| Compound | Symmetry | System | Functional | Remark | Result | measured |
|---|---|---|---|---|---|---|
| (110) fluorite-type Al2Cu surface | - | t_film = 4.0 Å | PBEsol+D3(BJ) | doubtful: the k-mesh, or the interpolation on it, may be too coarse | electronic DOS in a window of about ±0.2 eV centered on the Fermi energy 0.426 states/eV per atom | - |
| (010) Ba3Al2Si2 surface | Immm | t_film = 12.8 Å | r2SCAN | - | E_vac − E_F 3.17 eV | - |
| (111) cubic CdF2 surface | - | t_film = 15.6 Å | rVV10 | - | conduction band minimum below the vacuum level 5.41 eV | CdF2 (fluorite, Fm-3m): electron affinity 4 eV (single crystal, photoemission yield) |
| (010) SiO2 surface | Cc | t_film = 4.4 Å | HSE06@PBE | - | valence band maximum below the vacuum level 9.65 eV | SiO2 (amorphous): ionisation energy 9.4 eV |
| (11-20) Ag3Ge surface | P-6m2 | t_film = 8.6 Å | LDA | - | mean nearest-neighbour (NN) spacing 2.708 Å; film thickness (nucleus to nucleus) 7.247 Å; minimum distance between any two atoms 2.663 Å | - |
| (100) HfPtGe2 surface | Pmn2_1 | t_film = 5.8 Å | PBE | - | E_vac − E_F 4.34 eV | - |
| (11-20) CdZnSSe surface | P3m1 | t_film = 8.2 Å | Stillinger-Weber (force field) | - | E_surf 0.93 J/m² | - |
| (001) theta-Al2O3 surface | - | t_film = 21.7 Å | PBE+D3 | - | valence band maximum below the vacuum level 6.53 eV | - |
| Ni3Ag3Al2 | Pmm2 | - | r2SCAN | - | electronic DOS in a window of about ±0.4 eV centered on the Fermi energy 0.535 states/eV per atom | - |
| GaVC2 | P63mc | (11-20) surface, 5.0 Å film | PBEsol | - | valence band maximum below the vacuum level 4.54 eV | - |
| (100) CoNiSi4 surface | C2/m | t_film = 12.3 Å | PBEsol | - | electronic DOS in a window of about ±0.2 eV centered on the Fermi energy 0.254 states/eV per atom | - |
| Cd2Bi2S4IBr | Cm | - | r2SCAN | - | conduction-band effective mass 0.35 m_e | - |
| CuO | P4_2/mmc | neutral interstitial O, 32-atom host supercell, Cu-rich regime | PBEsol | - | formation energy 2.89 eV | - |
| InGaAl2P4 | Pm | - | PBEsol | - | lattice parameter a 6.456 Å; cell length b 3.921 Å; unit cell dimension c 6.794 Å | - |
| YScInN3 | P3m1 | neutral In vacancy, 24-atom cell | PBEsol | - | average nearest-neighbor outward relaxation at the defect site 0.118 Å; maximum atomic displacement in the host lattice 0.130 Å | - |
| (11-20) PbSb2O6-type CaSb2O6 surface | P-31m | t_film = 10.6 Å | r²SCAN+D4 | - | conduction band minimum below the vacuum level 4.98 eV | - |
| (010) HfSiO4 surface | Cmmm | t_film = 16.4 Å | PBEsol | - | conduction band minimum below the vacuum level 5.50 eV | - |
| Ni2Cu5 | C2/m | - | MACE-MPA-0 (machine-learned potential) | - | softest optical mode frequency at q = 0 (negative if unstable) 108.9 1/cm | - |
| GeSSe | P3m1 | - | PBE+D3(BJ) | - | lattice parameter a 3.507 Å; unit cell dimension c 11.65 Å | - |
| BeZnO2 | P3m1 | Cd replacing Zn, 1/9 substitution | PBE | - | lattice parameter a 2.987 Å; unit cell dimension c 5.066 Å; doped-site bond distance d_avg, averaged over the 4 nearest neighbours 2.129 Å; volume change per atom 2.099 % | - |
| (110) MoCu2Al surface | P4/mmm | t_film = 3.9 Å | PBE | - | electronic DOS in a window of about ±0.2 eV centered on the Fermi energy 0.617 states/eV per atom | - |
| Sn2GeSe6 | R-3 | - | PET-OMAD-S+D3(BJ) (machine-learned potential) | - | ΔE_f -0.30 eV per atom | - |
| Zr2As3PS12 | Pm | - | r2SCAN | - | atomic volume 27.0 Å³ per atom | - |
| Pd | Fm-3m | (111) surface, 17.9 Å film | LDA (VWN) | - | electronic DOS in a window of about ±0.2 eV centered on the Fermi energy 2.137 states/eV per atom | - |